First-principles data

Within r2SCAN ΔSCF on r2SCAN+rVV10 geometries, a surface Ru atom (bonded to H and 9 Ru; level with the adsorbate-free surface's top heavy atom) beside intact adsorbed AlEt3 on bare Ru(0001) (coverage 0.99 per nm²) (remark: its lab check passed, but had no case like this; partly dissociated, with a bond stretched by over 18%) is found to have a Ru 3d5/2 core-level binding energy (CLBE, Fermi-level reference, aligned to one measured peak) of 279.68 eV, a Ru 3d5/2 core-level shift with respect to the substrate line of -0.31 eV, an initial-state term of ΔEB(Ru 3d5/2) relative to the substrate line of -0.27 eV and a final-state contribution to the Ru 3d5/2 core-level shift relative to the substrate peak of -0.04 eV.
Within r2SCAN ΔSCF on r2SCAN+rVV10 geometries, a surface Ru atom (bonded to 6 Al and 4 Ru, and to O of the adsorbate; 0.1 Å above the adsorbate-free surface's top heavy atom) beside intact adsorbed H2O on bare RuAl(110) surface (adsorption density 1.00 nm⁻²) (remark: its lab check passed, but had no case like this; its calibration, in a metal, may not carry over) is found to have a Ru 3d5/2 core-level binding energy (CLBE, Fermi-level reference, aligned to one measured peak) of 278.78 eV.